Calculated properties

Within vdW-DF-C09, trigonal TaW3S7Te (P3m1) (remark: doubtful: it includes the strain energy of another functional's geometry) is found to have a formation enthalpy of -1.0 eV/atom.

Within r²SCAN, NiAuAgIn (F-43m) is found to have a formation enthalpy of 0.0 eV/atom.

K2MgZrSe3S (P1) was studied in r²SCAN, where its formation enthalpy equals -1.6 eV/atom.

orthorhombic V5Re6Si (Cmmm) was studied in MACE-MPA-0 (machine-learned potential), where its formation enthalpy equals -0.3 eV/atom.

Within PET-OMAD-S (machine-learned potential), VRh8 (I4/mmm) is found to have a formation enthalpy of -0.2 eV/atom.

orthorhombic TcPt3O6 (Cmmm) was studied in SOGGA, where its formation enthalpy equals -0.5 eV/atom.

Within PET-OMat-S (machine-learned potential), SnGe5C2 (Pmm2) is found to have a formation enthalpy of 0.4 eV/atom.

orthorhombic MnGa2PO8 (Cmmm) was studied in HSE (remark: doubtful: it includes the strain energy of another functional's geometry), where its formation enthalpy equals -1.6 eV/atom.

GaB2NP2 (P3m1) was studied in SevenNet-0 (machine-learned potential), where its formation enthalpy equals -0.4 eV/atom.

Within HSE, hexagonal TlLuTe2 (P6_3/mmc) is found to have a formation enthalpy of -1.2 eV/atom.

monoclinic Zr2Pt2Se5Te3 (Pm) was studied in rev-vdW-DF2, where its formation enthalpy equals -0.7 eV/atom.

monoclinic SnMoTe4 (Cm) was studied in r2SCAN+rVV10, where its formation enthalpy equals -0.1 eV/atom.

Within GGA-PBEsol, tetragonal Fe7AlN2 (P4/mmm) is found to have a formation enthalpy of -0.2 eV/atom.

monoclinic AgSi2As3 (Cc) was studied in PET-OMat-S (machine-learned potential), where its formation enthalpy equals 0.0 eV/atom.

Within rev-vdW-DF2, orthorhombic HfSTe (Aem2) is found to have a formation enthalpy of -1.3 eV/atom.

Within r²SCAN, rhombohedral Au2In2SnSb (R3m) is found to have a formation enthalpy of -0.1 eV/atom.

Within LDA, tetragonal CrN (I4/mmm) (remark: doubtful: it includes the strain energy of another functional's geometry) is found to have a formation enthalpy of -0.7 eV/atom. In experiments on CrN (Fm-3m), the formation enthalpy is -125 kJ/mol, or -0.648 eV/atom (298 K).

Within TM, cubic Na2UBr6 (Fm-3m) (remark: doubtful: it includes the strain energy of another functional's geometry) is found to have a formation enthalpy of -1.5 eV/atom.

hexagonal Y3FeGa5 (P-62m) was studied in HSE (remark: doubtful), where its formation enthalpy equals -0.6 eV/atom.

orthorhombic LaCoH5 (Immm) was studied in PET-OMat-S (machine-learned potential), where its formation enthalpy equals -0.4 eV/atom.

Within GGA-PBEsol, tetragonal Co2WSi3 (P-4m2) is found to have a formation enthalpy of -0.4 eV/atom.

Within r²SCAN, hexagonal TiCoGe (P6_3/mmc) is found to have a formation enthalpy of -0.5 eV/atom.

Within r²SCAN, Au2ZnGeS4 (Pmn21) is found to have a formation enthalpy of -0.3 eV/atom.

Within GGA-PBEsol, Au2CdGeTe4 (Amm2) is found to have a formation enthalpy of 0.0 eV/atom.